crystal; space group; case; functional; remark; result
InAs; F-43m; under a constant hydrostatic pressure of 4 GPa, in tension along [111], other stresses relaxed, stress and strain counted from the hydrostatic state; r2SCAN; -; "strain perpendicular to both the pulling direction and [1-10] at 15% axial extension -3.0 %; strain perpendicular to both the pulling direction and [1-10] at 17.5% axial extension -3.3 %; strain perpendicular to both the pulling direction and [1-10] at 20% axial extension -3.4 %; strain perpendicular to both the pulling direction and [1-10] at 21.4% axial extension -3.4 %; strain perpendicular to both the pulling direction and [1-10] at 22.5% axial extension -3.4 %; strain perpendicular to both the pulling direction and [1-10] at 23.8% axial extension -3.4 %"
Ru; P63/mmc; ordered alloy with Ga on 1 of 16 Ru sites, neutral Ru15Ga cell of symmetry P-6m2, in tension along [0001], other stresses relaxed; r2SCAN; run without spin, though a magnetic state lies lower at the highest stress; "strain perpendicular to both the pulling direction and [2-1-10] at 1% axial extension -0.3 %; strain perpendicular to both the pulling direction and [2-1-10] at 2.5% axial extension -0.6 %; strain perpendicular to both the pulling direction and [2-1-10] at 5% axial extension -1.1 %; strain perpendicular to both the pulling direction and [2-1-10] at 7.5% axial extension -1.6 %; strain perpendicular to both the pulling direction and [2-1-10] at 10% axial extension -2.0 %; strain perpendicular to both the pulling direction and [2-1-10] at 12.5% axial extension -2.5 %"
titanium nitride; Fm-3m, #225; ordered alloy formed by replacing 1 out of every 8 N atoms with Si, neutral Ti8N7Si cell of symmetry Fm-3m, in tension along [100], other stresses relaxed; r2SCAN; -; "lateral strain ε_lat parallel to [010] at 1% axial extension -0.2 %; lateral strain ε_lat parallel to [010] at 2.5% axial extension -0.4 %; lateral strain ε_lat parallel to [010] at 5% axial extension -0.8 %; lateral strain ε_lat parallel to [010] at 7.5% axial extension -1.2 %; lateral strain ε_lat parallel to [010] at 10% axial extension -1.5 %; lateral strain ε_lat parallel to [010] at 12.5% axial extension -1.9 %"
tungsten carbide; P-6m2, #187; WC-type structure, in tension along [10-11], other stresses relaxed; r2SCAN; -; "strain perpendicular to both the pulling direction and [-12-10] at 13.8% axial extension -3.1 %; strain perpendicular to both the pulling direction and [-12-10] at 15% axial extension -3.7 %"